First-principles data

[r²SCAN+rVV10 shifted to the HSE06 gap] GaAlTeS in P3m1: refractive index at 589 nm (across c) = 3.00, refractive index at 589 nm (along c) = 2.91
[DFT (r2SCAN)] zirconium manganese carbide (ZrMn2C2) in P-3m1, trigonal: mean Bader basin volume (Zr) = 12.0 Å³, mean Bader basin volume (Mn) = 9.7 Å³, mean Bader basin volume (C) = 11.5 Å³